compound	space group	method	E_f [eV atom⁻¹]
Ag5Pb2O6	C2/m	r2SCAN	-0.41
Chevrel phase LiMo6Se8	R-3, rhombohedral	r2SCAN	-0.70
SrMgTiO4	Pnma, orthorhombic	r2SCAN	-3.12
PdTiF8	C2, monoclinic	r2SCAN+rVV10	-2.51